compound	system	method	remark	result
α-cristobalite SiO2(101) with 4.9 single silanols per nm²	O atom (in a molecule with no bond to the surface; bonded to C and Si; accepting an H bond from O; one of 3 alike) of intact adsorbed Si(nPr)(OMe)3, coverage 0.61 per nm²	r²SCAN ΔSCF on r²SCAN+rVV10 geometries	not checked against measurements	core-level O 1s binding-energy shift (relative to O bonded to C and Si in gaseous Si(nPr)(OMe)3) 0.76 eV; initial-state part of the O 1s shift (relative to O bonded to C and Si in gaseous Si(nPr)(OMe)3) 1.66 eV; final-state (screening) part of the O 1s shift (relative to O bonded to C and Si in gaseous Si(nPr)(OMe)3) -0.90 eV
amorphous Ga-Zn mixed oxide with a molar Ga-to-Zn ratio of 1:2	O atom (neighbours Zn at 1.90 Å (which has 4 O), Zn at 1.96 Å (4 O), Zn at 2.03 Å (3 O), Zn at 2.20 Å (4 O); 2.67 Å from the defect) at an O vacancy with one H 2.8 Å away (charge -1; as H on metal; the missing O was bonded to 3 Ga; the metals nearest to the vacant site are Ga at 1.5 Å, Ga at 1.6 Å, Ga at 2.5 Å, Zn at 3.3 Å and Zn at 3.7 Å)	HSE06 ΔSCF on r²SCAN geometries	not checked against measurements; a learned potential made the glass; metals trap two of the electrons, and in HSE06 such forms are almost never as stable as charge +1; without the cell's charged background, about 0.2 eV higher per unit of positive charge	O 1s core-level shift (CLS) from the mean O binding energy in the pristine film -0.52 eV
hydroxylated hexagonal La2O3(0001) with a surface OH concentration of 10.0 × 10¹⁴ cm⁻²	surface O atom (bonded to 3 La, and to Hf of the adsorbate; 1.0 Å below the adsorbate-free surface's top heavy atom) beside the adsorbed product of the step O-Hf(C5H5)(NMe2)2* + H2O → O-Hf(C5H5)(NMe2)(OH)* + HNMe2 (earlier: HfCp(NMe2)3 binds at O-H and loses NMe2 as HNMe2), at a coverage of 0.83/nm²	r²SCAN ΔSCF on r²SCAN+rVV10 geometries	its lab check passed, but had no case like this; one of several forms of this termination; the surface is metastable, as it has a lower form; the substrate's O line converged slowly; the product may have lower forms; a little less sure, as it converged slowly	O 1s BE shift from the substrate signal 0.54 eV; final-state (screening) contribution to the O 1s binding energy shift from the substrate line 0.31 eV
TiN(001)/amorphous SiO2/TiN(001) with an excess of 1.7 O atoms nm⁻²	O atom (bonded to 2 Si at 1.62 to 1.65 Å with an angle of 127°; 2.8 Å from the defect's centre; 4.3 Å into the amorphous SiO2 from the electrode's outer plane) at N on O's site (1.9 Å into the amorphous SiO2 from the electrode's outer plane) in a stack	PBEsol ΔSCF on r²SCAN geometries	atoms' shifts narrowly missed their lab check; one small model of the interface; the shift's zero is unsure by a few tenths of an eV	O 1s core-level shift (CLS) referenced to the average binding energy 3 to 5.5 Å from the metal in amorphous SiO2 with the defect absent -0.19 eV; frozen-orbital (initial-state) contribution to the O 1s BE shift relative to the mean line of defect-free amorphous SiO2 at 3–5.5 Å from the metal -0.13 eV; final-state (screening) contribution to the O 1s binding-energy shift with respect to the mean peak position 3–5.5 Å from the metal in amorphous SiO2 without the defect -0.06 eV
amorphous Ga-Zn oxide (Ga:Zn = 5:1)	O atom (of a hydroxyl; neighbours Ga at 1.82 Å (which has 4 O), Ga at 1.85 Å (4 O); H at 1.089 Å; 1.09 Å from the defect) at an O vacancy with two H 2.7 and 4.2 Å away (charge +2; as one H on metal and a hydroxyl; the missing O was bonded to 3 Ga; the metals nearest to the vacant site are Ga at 2.0 Å, Ga at 2.1 Å, Ga at 2.4 Å, Ga at 2.8 Å and Ga at 3.4 Å)	LAK ΔSCF on r²SCAN geometries	a learned potential made the glass; without the cell's charged background, about 0.2 eV higher per unit of positive charge	O 1s core-level shift (CLS) from the mean O binding energy in the pristine film 0.98 eV
NH/TiN(111) (1 ML, bulk-continuation N sites)	O atom (in H2O, which has no bond to the surface; bonded to 2 H; accepting an H bond from N, donating an H bond to O) of reacted H2O2 (split into O (on Ti) and H2O (with no bond to the surface)), at a coverage of 1.08/nm²	RPBE ΔSCF on r²SCAN+rVV10 geometries	not checked against measurements; an idealized termination; other products may be lower; a charge-transfer final state, so the main line may lie higher	O 1s core-level shift relative to O bonded to H and O in gas-phase H2O2 (adsorbate-free surface's work function added) -5.49 eV
GaN(1-100)–SiO2 interface structure	O atom (bonded to 2 Si at 1.66 to 1.85 Å and 1 Ga at 1.93 Å; 4.0 Å from the defect's centre; 0.5 Å into the amorphous SiO2 from the interface) at an O vacancy (charge +2; 1.4 Å into the amorphous SiO2 from the interface) in a stack	r²SCAN ΔSCF on HSE06 geometries	atoms' shifts narrowly missed their lab check; one small model of the interface; not converged with the cell's size	O 1s binding energy shift relative to the average inside the defect-free amorphous SiO2 1.07 eV
hydroxyl-terminated α-Al2O3(0001) at a bridging OH coverage of 15.3 nm⁻²	O atom (in C3H8AlO2; bonded to C and Al; accepting an H bond from O) of the adsorbed product of the step O-AlMe(OiPr)* + H2O → O-Al(OH)(OiPr)* + CH4 (earlier: AlMe2(OiPr) monomer binds at O-H and loses Me as CH4), at a coverage of 0.73/nm²	r²SCAN ΔSCF on r²SCAN+rVV10 geometries	its lab check passed, but had no case like this; the product may have lower forms	O 1s BE shift from the substrate signal 0.50 eV; initial-state contribution to the O 1s core-level shift relative to the substrate peak 0.11 eV; final-state (screening) contribution to the O 1s binding energy shift from the substrate line 0.39 eV
amorphous In-Ga-Zn oxide (In:Ga:Zn = 5:1:6)	O atom (of a hydroxyl; neighbours In at 2.14 Å (which has 6 O), In at 2.40 Å (5 O); H at 0.988 Å; 0.99 Å from the defect) at an O vacancy holding two H (charge +2; as one H on metal and a hydroxyl; the missing O was bonded to 2 In and 1 Ga; nearest metals Ga at 1.8 Å, In at 2.3 Å, In at 2.4 Å, Zn at 3.4 Å and Zn at 3.7 Å)	r²SCAN ΔSCF	a learned potential made the glass; without the cell's charged background, about 0.2 eV higher per unit of positive charge	O 1s core-level shift (CLS) from the mean O binding energy in the pristine film 0.90 eV
a-HfO2 (6.7 OH/nm²)	O atom (in C4H10O3P; bonded to P; accepting 2 H bonds from O) of reacted BuPO3H2 (split into C4H10O3P (on Hf) and H (on O)), at a coverage of 0.42/nm²	PBEsol ΔSCF on r²SCAN+rVV10 geometries	not checked against measurements; one small patch, and a learned potential made the glass; other products may be lower	core-level O 1s binding-energy shift (relative to O bonded to P in gaseous BuPO3H2) -1.28 eV
Ge(100)-(2×1), with one OH and one H on each dimer, and every OH on the same side of the row	O atom (bonded to 2 Ge of the surface) of reacted O3 (split into O (on Ge) and O2 (on Ge)), coverage 0.78 per nm²	PBEsol ΔSCF on r²SCAN+rVV10 geometries	not checked against measurements; other products may be lower	BE(O 1s) − BE(O 1s, O bonded to O in O3 gas) -6.68 eV
a-HfO2/ML-WSe2	O atom (bonded to 4 Hf at 2.05 to 2.76 Å; 4.0 Å from the defect's centre; 3.9 Å into the amorphous HfO2 from the other interface) at interstitial H (charge -1; 6.6 Å into the amorphous HfO2 from the interface) in a stack	r²SCAN ΔSCF on HSE06+D3(BJ) geometries	atoms' shifts narrowly missed their lab check; one small model of the interface; includes a wider rearrangement of the stack	O 1s binding energy shift relative to the average inside the defect-free amorphous HfO2 -0.57 eV